Simulation summary

crystal	case	theory	remark	result
glassy InGaZnO4	O atom (bonded to 2 In and 2 Zn; 3.12 Å from the defect) at an O vacancy (charge 0; the missing O was bonded to 1 In and 2 Ga; nearest metals Ga at 1.6 Å, Ga at 1.8 Å, In at 2.3 Å, Zn at 2.9 Å and Zn at 3.0 Å)	LAK on r2SCAN geometries	such values missed their lab check; a learned potential made the glass	nuclear quadrupole coupling constant C_Q of ¹⁷O 1.85 MHz
amorphous 3:1:2 indium-gallium-zinc oxide	O atom (bonded to 1 Ga and 2 Zn; to 2 Ga and 2 Zn without the defect; 3.69 Å from the defect) at interstitial H (charge +1; as a hydroxyl; nearest metals In at 2.5 Å, Zn at 2.5 Å, Zn at 2.5 Å, Ga at 2.7 Å and Ga at 3.0 Å)	HSE06 on r2SCAN geometries	such values missed their lab check; a learned potential made the glass	nuclear quadrupole coupling constant C_Q of ¹⁷O -3.57 MHz
amorphous Ga-Zn oxide (Ga:Zn = 5:1)	O atom (bonded to 3 Ga; 3.04 Å from the defect) at an O vacancy (charge 0; the missing O was bonded to 3 Ga; nearest metals Ga at 1.4 Å, Ga at 1.5 Å, Ga at 2.1 Å, Ga at 3.2 Å and Ga at 3.3 Å)	r²SCAN	such values missed their lab check; a learned potential made the glass	nuclear quadrupole coupling constant C_Q of ¹⁷O 5.75 MHz; quadrupolar asymmetry 0.76
amorphous 1:2:1 indium-gallium-zinc oxide	O atom (bonded to 2 In, 1 Ga and 1 Zn at 1.86 to 2.26 Å), defect-free, quenched sample 2	r²SCAN	such values missed their lab check; a learned potential made the glass	nuclear quadrupole coupling constant C_Q of ¹⁷O 3.06 MHz; quadrupolar asymmetry 0.65
amorphous In-Ga-Zn oxide (In:Ga:Zn = 2:2:1)	O atom (bonded to 2 In, 1 Ga and 1 Zn; 3.99 Å from the defect) at interstitial H (charge -1; as H on metal; nearest metals Zn at 1.9 Å, In at 1.9 Å, In at 2.1 Å, In at 3.2 Å and In at 3.3 Å)	r²SCAN	such values missed their lab check; a learned potential made the glass; usually not the lowest form at this charge	nuclear quadrupole coupling constant C_Q of ¹⁷O -2.98 MHz; quadrupolar asymmetry 0.74
amorphous 1:3:2 indium-gallium-zinc oxide	O atom (bonded to 2 Ga and 1 Zn at 1.81 to 2.04 Å), defect-free, quenched sample 5	r²SCAN	such values missed their lab check; a learned potential made the glass	nuclear quadrupole coupling constant C_Q of ¹⁷O -4.87 MHz; quadrupolar asymmetry 0.69
non-crystalline Ga-Zn oxide of metal composition Ga:Zn = 1:5	O atom (bonded to 4 Zn; 2.92 Å from the defect) at an O vacancy holding one H (charge -1; as H on metal; the missing O was bonded to 4 Zn; nearest metals Zn at 1.4 Å, Zn at 1.6 Å, Zn at 1.8 Å, Zn at 2.2 Å and Zn at 3.6 Å)	r²SCAN	such values missed their lab check; a learned potential made the glass; metals trap two of the electrons, and in HSE06 such forms are almost never as stable as charge +1	nuclear quadrupole coupling constant C_Q of ¹⁷O -1.87 MHz; quadrupolar asymmetry 0.51
non-crystalline In-Ga oxide of metal composition In:Ga = 2:1	O atom (bonded to 3 In and 1 Ga; 2.79 Å from the defect) at interstitial H (charge -1; as a hydroxyl; nearest metals Ga at 2.4 Å, In at 2.6 Å, In at 2.6 Å, Ga at 2.8 Å and In at 2.9 Å)	LAK on r2SCAN geometries	such values missed their lab check; a learned potential made the glass; metals trap two of the electrons, and in HSE06 such forms are almost never as stable as charge +1; the sign means little, as η is near 1	nuclear quadrupole coupling constant C_Q of ¹⁷O 2.69 MHz
glassy Ga2O3	O atom (bonded to 3 Ga; 3.36 Å from the defect) at an O vacancy holding one H (charge -1; as H on metal; the missing O was bonded to 4 Ga; nearest metals Ga at 1.9 Å, Ga at 2.1 Å, Ga at 2.2 Å, Ga at 2.3 Å and Ga at 3.2 Å)	LAK on r2SCAN geometries	such values missed their lab check; a learned potential made the glass; metals trap two of the electrons, and in HSE06 such forms are almost never as stable as charge +1	nuclear quadrupole coupling constant C_Q of ¹⁷O 5.20 MHz
amorphous 1:3:6 indium-gallium-zinc oxide	O atom (bonded to 3 Zn; 3.27 Å from the defect) at an O vacancy (charge +2; the missing O was bonded to 1 Ga and 3 Zn; nearest metals Ga at 2.1 Å, Zn at 2.4 Å, Zn at 2.4 Å, Zn at 2.6 Å and Zn at 2.9 Å)	r²SCAN	such values missed their lab check; a learned potential made the glass; includes a lasting rearrangement of the glass	nuclear quadrupole coupling constant C_Q of ¹⁷O 5.16 MHz; quadrupolar asymmetry 0.08
amorphous In2O3	O atom (bonded to 3 In; 3.09 Å from the defect) at interstitial H (charge +1; as a hydroxyl; nearest metals In at 2.6 Å, In at 2.6 Å, In at 2.9 Å, In at 3.0 Å and In at 3.2 Å)	HSE06 on r2SCAN geometries	such values missed their lab check; a learned potential made the glass	nuclear quadrupole coupling constant C_Q of ¹⁷O -2.60 MHz
amorphous 2:1:2 indium-gallium-zinc oxide	O atom (bonded to 4 In and 1 Zn; 3.76 Å from the defect) at an O vacancy holding one H (charge -1; as H on metal; the missing O was bonded to 2 Ga and 1 Zn; nearest metals Zn at 1.7 Å, Ga at 1.8 Å, Ga at 2.6 Å, Zn at 2.9 Å and In at 3.2 Å)	r²SCAN	such values missed their lab check; a learned potential made the glass; it may ionize in a larger cell; metals trap two of the electrons, and in HSE06 such forms are almost never as stable as charge +1; includes a lasting rearrangement of the glass	nuclear quadrupole coupling constant C_Q of ¹⁷O 1.54 MHz; quadrupolar asymmetry 0.65
non-crystalline In-Ga oxide of metal composition In:Ga = 1:5	O atom (bonded to 2 In and 2 Ga at 1.88 to 2.40 Å), defect-free, quenched sample 2	r2SCAN with semicore states	such values missed their lab check; a learned potential made the glass	nuclear quadrupole coupling constant C_Q of ¹⁷O -4.11 MHz
amorphous 5:1:3 indium-gallium-zinc oxide	O atom (bonded to 2 In and 2 Zn; to 2 In and 3 Zn without the defect; 2.72 Å from the defect) at an O vacancy holding one H (charge -1; as H on metal; the missing O was bonded to 3 In and 1 Zn; nearest metals In at 1.9 Å, Zn at 2.3 Å, In at 2.3 Å, In at 2.5 Å and In at 3.7 Å)	r²SCAN	such values missed their lab check; a learned potential made the glass; it may ionize in a larger cell; metals trap two of the electrons, and in HSE06 such forms are almost never as stable as charge +1	nuclear quadrupole coupling constant C_Q of ¹⁷O 1.53 MHz; quadrupolar asymmetry 0.77
amorphous In-Ga-Zn oxide (In:Ga:Zn = 4:2:3)	O atom (bonded to 3 In and 1 Zn; 3.50 Å from the defect) at interstitial H (charge -1; as H on metal; nearest metals In at 1.8 Å, Zn at 2.3 Å, In at 2.8 Å, Zn at 3.0 Å and Zn at 3.1 Å)	HSE06 on r2SCAN geometries	such values missed their lab check; a learned potential made the glass; usually not the lowest form at this charge; the sign means little, as η is near 1	nuclear quadrupole coupling constant C_Q of ¹⁷O -3.07 MHz
non-crystalline In-Zn oxide of metal composition In:Zn = 1:3	O atom (bonded to 1 In and 3 Zn; 3.42 Å from the defect) at interstitial H (charge -1; as a hydroxyl; nearest metals Zn at 2.0 Å, Zn at 2.2 Å, Zn at 2.6 Å, In at 2.6 Å and Zn at 2.7 Å)	LAK on r2SCAN geometries	such values missed their lab check; a learned potential made the glass; it may ionize in a larger cell; metals trap two of the electrons, and in HSE06 such forms are almost never as stable as charge +1	nuclear quadrupole coupling constant C_Q of ¹⁷O 3.23 MHz
amorphous In-Ga-Zn oxide (In:Ga:Zn = 4:1:1)	O atom (bonded to 4 In; 2.91 Å from the defect) at interstitial H (charge -1; as a hydroxyl; nearest metals Zn at 2.2 Å, In at 2.4 Å, In at 2.6 Å, Ga at 2.7 Å and Zn at 3.2 Å)	r²SCAN	such values missed their lab check; a learned potential made the glass; the structure isn't a minimum in HSE06; metals trap two of the electrons, and in HSE06 such forms are almost never as stable as charge +1; includes a lasting rearrangement of the glass	nuclear quadrupole coupling constant C_Q of ¹⁷O -2.15 MHz; quadrupolar asymmetry 0.39
amorphous 2:1:1 indium-gallium-zinc oxide	O atom (bonded to 2 In and 2 Zn; 2.43 Å from the defect) at an O vacancy holding two H (charge 0; as two H on metals; the missing O was bonded to 2 In and 2 Zn; nearest metals Zn at 2.0 Å, In at 2.1 Å, In at 2.2 Å, Zn at 2.5 Å and Zn at 3.4 Å)	r²SCAN	such values missed their lab check; a learned potential made the glass	nuclear quadrupole coupling constant C_Q of ¹⁷O -2.39 MHz; quadrupolar asymmetry 0.83
amorphous 10:1:1 indium-gallium-zinc oxide	O atom (bonded to 4 In at 2.12 to 2.56 Å), defect-free, quenched sample 3	LAK on r2SCAN geometries	such values missed their lab check; a learned potential made the glass; the sign means little, as η is near 1	nuclear quadrupole coupling constant C_Q of ¹⁷O -3.25 MHz